Computed values

When the band of the umbrella of CH3 bonded to In (2 modes per cell) at the reacting site after the step O-SiMe3* + InMe3 → O-InMe2* + SiMe4 (earlier: SiMe3(NMe2) binds at O-H and loses NMe2 as HNMe2) on α-cristobalite SiO$_{2}$(101) surface with 4.9 single silanol groups per nm² (cell area 1.6 nm²) is calculated with r2SCAN+rVV10 (remark: such values missed their lab check in r2SCAN+rVV10; the product may have lower forms), the intensity-weighted band centre (harmonic) is 1191 1/cm and the harmonic wavenumber with deuterium substituted for hydrogen is 915 1/cm.